First-principles data

formula	symmetry	theory	result
YPdGe2	Cmcm	r²SCAN	plasma frequency 4.70 eV; rms band velocity at the Fermi level 7.52 ×10⁵ m/s; ρ0 × λ 17.5 ×10⁻¹⁶ Ω m²; lowest Drude plasma frequency 2.90 eV; Drude plasma energy (maximum over directions) 5.42 eV; figure of merit ρλ along the optimal transport axis 13.3 ×10⁻¹⁶ Ω m²
Zr7Te	Fm-3m	r²SCAN	plasma frequency 4.71 eV; rms band velocity at the Fermi level 4.50 ×10⁵ m/s; ρ0 × λ 10.6 ×10⁻¹⁶ Ω m²
Sc3CoGa3Si2	P-62m	r²SCAN	plasma frequency 2.95 eV; rms band velocity at the Fermi level 4.59 ×10⁵ m/s; ρ0 × λ 27.0 ×10⁻¹⁶ Ω m²; lowest Drude plasma frequency 2.86 eV; Drude plasma energy (maximum over directions) 3.11 eV; figure of merit ρλ along the optimal transport axis 21.5 ×10⁻¹⁶ Ω m²
LaPtPO	P4/nmm	r²SCAN	plasma frequency 4.38 eV; rms band velocity at the Fermi level 6.48 ×10⁵ m/s; ρ0 × λ 16.7 ×10⁻¹⁶ Ω m²; lowest Drude plasma frequency 0.49 eV; Drude plasma energy (maximum over directions) 5.35 eV; figure of merit ρλ along the optimal transport axis 11.2 ×10⁻¹⁶ Ω m²